{"compound": "Ir3OsSb3Te2S3", "space_group": "#146", "system": "neutral vacant sulfur site, S-rich", "method": "r2SCAN+rVV10", "E_f [eV]": 4.0}